At the mBEEF level, Na3Bi3ZrS8 (R-3m) (remark: doubtful) shows a directional harmonic mean hole mass ⟨1/mh*⟩⁻¹ of 0.542 m_0.